Simulation summary

| Formula | Space group | Functional | Remark | ΔE_f [eV per atom] |
|---|---|---|---|---|
| NiAgIn2 | Fm-3m | DFT (PBE) | doubtful: it includes the strain energy of another functional's geometry | 0.06 |
| A15 Nb3Ga | - | DFT (PBEsol) | - | -0.21 |
| RuCoSi2 | P4/mmm | DFT (PBEsol) | - | -0.60 |
| LiBaAs | P-6m2 | DFT (PBEsol) | - | -0.97 |